First-principles data

r2SCAN+D3(BJ) gives NbPt2Pd6 (space group C2/m) a computed VBM–CBM gap of 0.00 eV.
HSEsol gives CdGa2HfO6(10-10) (space group #164) (8.9 Å film) an ionization potential of 6.62 eV.